{"compound": "(110) TiMo₂ surface", "space_group": "I4/mmm", "system": "t_film = 6.6 Å", "method": "r²SCAN", "specific surface energy [J/m²]": 2.7}
{"compound": "LaNiSb2", "space_group": "P4/nmm", "system": "neutral Sb interstitial, 32-atom cell", "method": "LDA", "N(E) within ~0.4 eV of EF [states/eV per atom]": 0.502}
{"compound": "Zr₅Ru", "space_group": "C2/m", "system": "zirconium-site titanium (13-fold site), 1/30 substitution", "method": "r²SCAN", "length of lattice vector a [angstrom]": 10.98, "unit cell dimension b [angstrom]": 3.313, "c-axis lattice parameter [angstrom]": 7.369, "avg. dopant–NN distance (13 neighbors) [angstrom]": 3.145, "atomic volume change ΔΩ/Ω0 [%]": -0.764}
{"compound": "Ti₄BiN₂S", "space_group": "P6̄m2", "system": "neutral titanium-on-bismuth antisite defect, 32-atom simulation cell", "method": "PBEsol", "N(E) within ~0.4 eV of EF [states/eV per atom]": 0.569}
{"compound": "La₂ZnGa₃Al₄", "space_group": "P4̄m2", "system": "gallium-site silicon (5-fold site), 1/12 substitution", "method": "PET-OMAD-S (machine-learned potential)", "substitution energy E_sub [eV]": 0.1}
{"compound": "orthorhombic TiNiSi", "space_group": "Pnma", "system": "neutral Si vacancy, 24-atom cell, from the pure elements", "method": "WC", "remark": "doubtful: it includes the strain energy of another functional's geometry", "defect formation enthalpy ΔHf [eV]": 4.1}
{"compound": "Zr2Ti5NiSi8", "space_group": "Pm", "system": "neutral Zr vacancy (5-fold site), 32-atom cell", "method": "r²SCAN", "N(E) within ~0.4 eV of EF [states/eV per atom]": 0.542}
{"compound": "Ni₅In₃Sn₂", "space_group": "Cmcm", "method": "r²SCAN+rVV10", "N(E) within ~0.4 eV of EF [states/eV per atom]": 0.412}
{"compound": "Y2AgCu4Ga3", "space_group": "C222", "system": "Sn substituting for Ga (4-fold site), 1 in 9", "method": "r²SCAN", "length of lattice vector a [angstrom]": 5.847, "unit cell dimension b [angstrom]": 5.857, "c-axis lattice parameter [angstrom]": 10.20, "avg. dopant–NN distance (4 neighbors) [angstrom]": 2.642, "atomic volume change ΔΩ/Ω0 [%]": 1.399}
{"compound": "Na₅H₄F", "space_group": "R3̄m", "system": "neutral hydrogen self-interstitial, 30-atom simulation cell, with respect to the elemental phases", "method": "HSE06", "remark": "doubtful: it includes the strain energy of another functional's geometry", "defect formation enthalpy ΔHf [eV]": 2.1}
{"compound": "PtPd₂Te₆", "space_group": "P3̄m1", "system": "neutral oxygen in an interstitial position, 36-atom simulation cell", "method": "PBEsol", "N(E) within ~0.4 eV of EF [states/eV per atom]": 0.427}
{"compound": "Cu₂HgGeSe₂Te₂", "space_group": "Fmm2", "system": "neutral selenium-on-germanium antisite defect, 32-atom simulation cell", "method": "HSE12s", "N(E) within ~0.4 eV of EF [states/eV per atom]": 0.100}